First-principles data

Q: What does r2SCAN, with independent particles give for AuPb4 (space group Ccce)?
A: The 193 nm k value of the film is 1.83 and the n_film(193 nm) is 0.57.